* PbO (F-43m, No. 216): r²SCAN+rVV10 crystal density 8.529 g cm⁻³, average distance from each atom to its closest neighbor 2.417 Å, lattice constant a 5.581 Å, min. NN distance for Pb 2.417 Å [expt.: PbO (tetragonal, P4/nmm): density = 9.355 g/cm³]
* Sn4CuAuPd4 (Pm, No. 6), +1.2% [010] uniaxial strain: HSE atomic volume 19.0 Å³/atom
* W2NiCoP4 (P-3m1, No. 164), at 1.5 GPa: GGA-PBEsol atomic volume 13.0 Å³/atom
* AgMnSc2C (P4/mmm, No. 123): DFT-LDA (remark: not the ground state) density of states N(E) averaged over approximately EF ± 0.2 eV 0.826 states/eV per atom, largest single-site spin moment (m_max) 0.000 μ_B, spin polarization near the Fermi level -37.33 %
* Sr3TeS6 (C2/m, No. 12): r²SCAN atomic volume 26.8 Å³/atom
* PbCd3S2Te2 (R3m, No. 160): MS0 (remark: doubtful: it includes the strain energy of another functional's geometry) ΔHf -0.42 eV atom⁻¹
* Ru4MoV5 (P4/mmm, No. 123): GGA-PBEsol wavenumber of the lowest-lying optical phonon at the Brillouin zone centre (negative if imaginary) 70.86 cm-1
* AgPdHf (I4mm, No. 107), +1% [110] uniaxial strain: r²SCAN atomic volume 17.6 Å³/atom
* NiRhPdGa (F-43m): GGA-PBEsol ΔHf -0.36 eV atom⁻¹
* TiCsSe2 (C2/c, No. 15), biaxially strained by -1% in the (100) plane: PET-OMat-S (machine-learned potential) strain energy Es 0.734 meV per atom, average in-plane stress (tensile positive) -0.308 GPa
* AgRu3Ti8 (P4/mmm, No. 123): GGA-PBEsol elastic constant C33 213.8 GPa, elastic constant C44 85.33 GPa, Poisson's ratio νH in the Hill approximation 0.285, longitudinal acoustic velocity (polycrystalline average) 6.080 km s⁻¹, transverse acoustic velocity vT in polycrystalline form 3.334 km s⁻¹, Debye temperature ΘD from the average sound velocity 445.9 K
* Ge3Si4C3 (Cm, No. 8), at 12 GPa: GFN1-xTB (tight binding) (remark: doubtful: it relaxed to a cell whose proportions differ from the given one's by over 8%) density of states N(E) averaged over approximately EF ± 0.2 eV 0.084 states/eV per atom